elementary step SiH<sub>3</sub>F* → SiH<sub>3</sub>* + F* at the Si/Ti-terminated (0001) surface of Ti<sub>5</sub>Si<sub>3</sub> | rev-vdW-DF2 (remark: not checked against measurements; the program warned about an electronic state) | reaction energy (each species adsorbed separately) -1.06 eV
Si₂Ge≡Si• centre near the interface of SiO<sub>2</sub> on Si<sub>0.5</sub>Ge<sub>0.5</sub>(001) pseudomorphically strained to Si, 0.8 Å into the Si0.5Ge0.5 from interface 2, total charge 0, reaction: Si-H + NH3 → Si-NH2 + H2 | r2SCAN + transition-state theory with a kT/h prefactor (remark: one path at one site in one model; may include a change elsewhere in the stack; not checked against measurements) | log10 of the zero-point-corrected forward rate per second (at 125 °C) 2.3 | log10 of the zero-point-corrected forward rate per second (at 400 °C) 6.9 | log10 of the zero-point-corrected reverse rate per second (at 125 °C) 0.0 | log10 of the zero-point-corrected reverse rate per second (at 400 °C) 5.5
Al(CH3)2 adsorbed on Al/Ir-terminated IrAl(110) precovered with 2.9 PF3 per nm², 1.02 nm² cell | rev-vdW-DF2 (remark: a bond is so stretched that an adsorbate may be little more than its pieces) | shortest bond from adsorbate Al to surface Ir 2.39 Å | shortest bond from adsorbate Al to surface Al 2.97 Å | shortest bond from adsorbate C to surface Ir 2.23 Å | C-H bond length within the adsorbate 1.10 Å | Al-C bond length within the adsorbate 1.95 Å
amorphous gallium-zinc oxide (5:1 Ga:Zn), O atom (neighbours Ga at 1.87 Å (which has 3 O), Ga at 1.90 Å (5 O), Zn at 1.94 Å (3 O); 2.88 Å from the defect) at an O vacancy with one H 2.9 Å away (charge 0; as H on metal; the missing O was bonded to 3 Ga; the metals nearest to the vacant site are Ga at 1.7 Å, Ga at 1.8 Å, Ga at 2.2 Å, Ga at 3.4 Å and Ga at 3.4 Å) | r2SCAN meta-GGA (remark: not checked against measurements; a learned potential made the glass; this form is never the stable one in HSE06) | isotropic ¹⁷O hyperfine coupling -71.0 MHz | principal ¹⁷O hyperfine value (smallest in size) -56.0 MHz | principal ¹⁷O hyperfine value (middle in size) -56.0 MHz | principal ¹⁷O hyperfine value (largest in size) -101 MHz